Task: estimate the r2SCAN on HSE06 geometries result for Cl(C)-V(Si) in 4H-carborundum (4H polytype, charge +2, spin 3/2, on the hexagonal site of Si and the quasi-cubic site of C, about Cs symmetry, nucleus: Cl with 3 Si at 2.29 to 2.34 Å, part of the defect, 3.04 Å from the atom with the most spin) (remark: a state with opposed spins is lower; the ground state is unsure).
Answer: ³⁵Cl nuclear quadrupole coupling constant e²qQ/h 11.8 MHz and spin-up minus spin-down electron count in the atom's Voronoi cell 0.063 electrons